Simulation summary

DFT-r2SCAN predicts that magnesium-doped Hf₀.₅Zr₀.₅O₂ in the polar Pca2_1 phase, Mg on 6.25% of cation sites with compensating V_O on 3.12% of O sites (film orientation (111), biaxial strain -2%, one Hf₁₅Zr₁₅Mg₂O₆₂ SQS, switching path: uniform, via tetragonal) (remark: not checked against measurements; the tetragonal structure is distorted) has a switching barrier of 24.6 meV per formula unit, an energy of the reversed state relative to the start, with the dopants left in place of 14.5 meV per formula unit and a spontaneous polarization (half the charge switched along c) of 43.6 μC/cm².